rearranged form of fluorinated wurtzite ZnO(10-10), with F, recoil ejection of O from the surface, kick along the outward normal to the O atom, which has 4 O-Zn bonds to the surface and lies 1.75 Å below the highest atom, 1.34 nm² cell at 0 K, one trajectory after a recoil of 7.915 eV by r2SCAN molecular dynamics => rise of the O (at 5.63 fs) 0.54 Å, rise of the O (at 11.93 fs) 1.07 Å, rise of the O (at 18.26 fs) 1.51 Å, rise of the O (at 27.92 fs) 2.04 Å, rise of the O (at 40.06 fs) 2.56 Å, rise of the O (at 55.95 fs) 3.08 Å